Computed values

PBE+U predicts that Mn3CoTi2O8 (I2_12_12_1) has a magnetization M of 0.14 μB per atom.
PBE+D3(BJ) predicts that V2SSe3 (P3m1) (with the lattice vectors of Mo2SSe3) has a magnetization M of 0.29 μB per atom.